* Ta<sub>2</sub>GdKO<sub>7</sub> [P4/mmm]: r²SCAN sizes of spin moments (with spin-orbit coupling, Gd) 6.91 μB
* VNb<sub>2</sub>Ta [P4/mmm]: r²SCAN sizes of spin moments (with spin-orbit coupling, V) 1.59 μB
* RuNiCoTa [Pmmm]: r²SCAN sizes of spin moments (with spin-orbit coupling, Ta) 0.19 μB, sizes of spin moments (with spin-orbit coupling, Co) 1.46 μB, sizes of spin moments (with spin-orbit coupling, Ru) 0.36 μB, net spin moment (with spin-orbit coupling) 1.52 μB per formula unit
* UTl<sub>3</sub>S<sub>4</sub> [Cmmm]: r²SCAN+rVV10 sizes of spin moments (with spin-orbit coupling, U) 1.11 μB
* V6PtSn [Pm-3]: r²SCAN sizes of spin moments (with spin-orbit coupling, V) 0.87 μB
* Li2CrUS4 [P2/m]: r²SCAN sizes of spin moments (with spin-orbit coupling, Cr) 3.39 μB, sizes of spin moments (with spin-orbit coupling, U) 1.93 μB, net spin moment (with spin-orbit coupling) 5.90 μB per formula unit
* La4AlSn3 [Pmm2]: r²SCAN sizes of spin moments (with spin-orbit coupling, La) 0.16 μB
* CuYbRb<sub>2</sub>Cl<sub>6</sub> [Fm-3m]: r²SCAN+rVV10 sizes of spin moments (with spin-orbit coupling, Yb) 0.53 μB, sizes of spin moments (with spin-orbit coupling, Cu) 0.26 μB, net spin moment (with spin-orbit coupling) 0.89 μB per formula unit
* V<sub>5</sub>IrTe<sub>12</sub> [Cm]: r²SCAN+rVV10 sizes of spin moments (with spin-orbit coupling, V) 1.55 μB, net spin moment (with spin-orbit coupling) 6.55 μB per formula unit
* Tl4CaPu3O12 [Im-3m]: r²SCAN sizes of spin moments (with spin-orbit coupling, Pu) 1.82 μB, net spin moment (with spin-orbit coupling) 5.64 μB per formula unit
* NiPuP [P6<sub>3</sub>/mmc]: r²SCAN sizes of spin moments (with spin-orbit coupling, Pu) 4.55 μB, sizes of spin moments (with spin-orbit coupling, Ni) 0.21 μB, net spin moment (with spin-orbit coupling) 4.87 μB per formula unit
* GaMnTlSe<sub>3</sub> [P2<sub>1</sub>/m]: r²SCAN+rVV10 sizes of spin moments (with spin-orbit coupling, Mn) 4.22 μB
* ULuO<sub>4</sub> [R-3m]: r²SCAN+U sizes of spin moments (with spin-orbit coupling, U) 0.78 μB
* Pa<sub>3</sub>Li<sub>4</sub>NaSe<sub>8</sub> [R-3m]: r²SCAN sizes of spin moments (with spin-orbit coupling, Pa) 1.01 μB, net spin moment (with spin-orbit coupling) 3.77 μB per formula unit
* Sn<sub>4</sub>Ni<sub>2</sub>EuCe [Amm2]: r²SCAN sizes of spin moments (with spin-orbit coupling, Ce) 1.02 μB, sizes of spin moments (with spin-orbit coupling, Eu) 6.80 μB
* Np<sub>2</sub>MnNiS<sub>5</sub> [Cmc2<sub>1</sub>]: r²SCAN sizes of spin moments (with spin-orbit coupling, Ni) 0.92 μB, sizes of spin moments (with spin-orbit coupling, Mn) 4.23 μB, sizes of spin moments (with spin-orbit coupling, Np) 3.39 μB, net spin moment (with spin-orbit coupling) 10.74 μB per formula unit
* K3TlMn2Cl9 [P-3m1]: r²SCAN+U+rVV10 sizes of spin moments (with spin-orbit coupling, Tl) 0.20 μB, sizes of spin moments (with spin-orbit coupling, Mn) 4.33 μB
* VAgAu2 [P4/mmm]: r²SCAN sizes of spin moments (with spin-orbit coupling, V) 2.02 μB
* HgEu<sub>3</sub>O [Pm-3m]: r²SCAN+rVV10 sizes of spin moments (with spin-orbit coupling, Eu) 6.66 μB, sizes of spin moments (with spin-orbit coupling, Hg) 0.18 μB, net spin moment (with spin-orbit coupling) 22.08 μB per formula unit
* Hf5Fe4Ir [P4/mmm]: r²SCAN sizes of spin moments (with spin-orbit coupling, Fe) 1.18 μB, sizes of spin moments (with spin-orbit coupling, Ir) 0.20 μB
* PtK<sub>2</sub>RbO<sub>2</sub> [Pnnm]: r²SCAN sizes of spin moments (with spin-orbit coupling, Pt) 0.33 μB, sizes of spin moments (with spin-orbit coupling, O) 0.17 μB, net spin moment (with spin-orbit coupling) 0.82 μB per formula unit
* Cs2RbUBr8 [P2/m]: r²SCAN+rVV10 sizes of spin moments (with spin-orbit coupling, U) 1.12 μB, net spin moment (with spin-orbit coupling) 0.94 μB per formula unit
* Ga<sub>2</sub>IrRhMn<sub>2</sub>Ti<sub>2</sub> [P-4m2]: r²SCAN sizes of spin moments (with spin-orbit coupling, Mn) 3.66 μB
* Pt2TiAl [Pmmm]: r²SCAN sizes of spin moments (with spin-orbit coupling, Ti) 0.53 μB